Simulation summary

Within DFT (LDA), a (010)-oriented monoclinic CaH2PbO2Br2 surface (Cm, No. 8) (9.7 Å thin film) is found to have an E_vac − E_CBM of 3.19 eV.
Within DFT-PBEsol, In substituting for Ge in YZnGeN3 (Cc) (1 in 6) is found to have a total spin magnetic moment of the cell of 0.992 Bohr magnetons and a maximum atom-resolved spin moment of 0.239 Bohr magnetons.
Within DFT-PBEsol, the (111) surface of PuGe3 (Pm-3m) (4.8 Å film) (remark: not the ground state) is found to have a magnetic moment of 1.40 μB per atom.
Within DFT-PBEsol, WTi2Si2C5 (R3m) is found to have a N(E) within ~0.4 eV of EF of 0.277 states/eV per atom.
Within DFT-HSE06, a neutral missing Al atom (VAl) (site 2 of 3) in tetragonal Al4Pt3MnY2 (P-4m2, No. 115) (relative to the pure elements, supercell of 30 atoms) (remark: doubtful: it includes the strain energy of another functional's geometry) is found to have a formation enthalpy of 2.37 eV.
Within DFT-HSE06, a Pd substitutional on Ag (PdAg) in trigonal CuAgSr6 (P-31c, No. 163) (substituted fraction x = 1/4) is found to have a N(E) within ~0.4 eV of EF of 0.755 states/eV per atom.
Within r2SCAN+D3(BJ)-ATM, a F substitutional on O (FO) in rhombohedral SnCdO3 (substituted fraction x = 1/24) (remark: doubtful: it includes the strain energy of another functional's geometry) is found to have a substitution energy of -0.19 eV.
A neutral missing Sc atom (VSc) (site 2 of 4) in monoclinic AlSc4YN6 (Pm, No. 6) (periodic cell with 24 atoms) was studied in DD-RSH-CAM (remark: doubtful: the moment doesn't fit the electron count, so bands are partly filled on this k-mesh), where its computed largest energy gap near the Fermi level equals 0.849 eV, its computed HOMO-LUMO energy gap ΔEHL equals 0.000 eV, its total spin magnetic moment of the cell equals 1.5 Bohr magnetons and its maximum atom-resolved spin moment equals 0.482 Bohr magnetons.
tetragonal PtTa8 (I4/mmm, No. 139) was studied in EAM (force field), where its atomic volume equals 17.9 Å³/atom.
Within DFT (LDA), a N substitutional on C (NC) (site 5 of 6) in trigonal Mo3TiSi2C6 (P3m1, No. 156) (substituted fraction x = 1/24) (remark: doubtful: the cells may differ in a second way, such as a distortion that only some of them made, so their differences needn't come from the stated change) is found to have a N(E) within ~0.4 eV of EF of 0.422 states/eV per atom.
Within MS-PBEl, a (10-10)-oriented trigonal In2Rh3Mg surface (P-3m1, No. 164) (15.5 Å thin film) is found to have a N(E) within ~0.2 eV of EF of 0.398 states/eV per atom.
An Ag substitutional on Pt (AgPt) in tetragonal PtBaSi3 (I4mm, No. 107) (substituted fraction x = 1/5) was studied in DFT-r2SCAN, where its N(E) within ~0.4 eV of EF equals 0.308 states/eV per atom.